DFT results

Within r²SCAN, C on Si's site with added H near the interface of SiO2 on Si0.75Ge0.25(001) strained to Si (3.5 Å into the Si0.75Ge0.25 from interface 1) (remark: one site in one model; the same calculation in HSE06 missed its lab check) is found to have a thermodynamic charge transition level ε(0/-1) referenced to the Si0.75Ge0.25 valence band maximum of 0.38 eV.